With r²SCAN+rVV10, we obtain for an S atom (in SH; bonded to H, and to 2 In of the surface) of the adsorbed product of the step OH* + H2S → SH* + H2O on surface-hydroxylated bixbyite-structured In2O3(111) bearing 3.4 bridge-bonded OH per nm² (coverage 0.56 per nm²) (remark: the product may have lower forms) a S–H bond length of 1.34 angstrom, a shortest S–In bond length to the surface of 2.68 angstrom, a maximum S–In bond distance to the substrate of 2.73 angstrom and a height above the topmost non-hydrogen atom of the adsorbate-free surface of 0.6 angstrom.